Simulation summary

Compound & Space group & Theory & Result \\
\hline
C14H11DyN2O11 & P-1 & r2SCAN+rVV10 & C$_{24}$ -7.1 GPa; C$_{25}$ 2.1 GPa; C$_{26}$ -3.2 GPa; C$_{34}$ -5.1 GPa; C$_{35}$ -0.6 GPa; C$_{36}$ -3.1 GPa \\
Pd3Bi & P63/mmc & r2SCAN & bare conduction-electron plasma energy E$_p$ 4.42 eV; smallest principal value of unscreened ħω_p 3.72 eV; lowest volume plasmon energy E$_p$ 19.49 eV; quasi-static Q$_{LSPR}$ (−ε$_1$/ε$_2$) at 633 nm 0.31; solar absorptance α$_s$ (opaque) 37 %; fraction of daylight transmitted by a 10-nm-thick film 22 % \\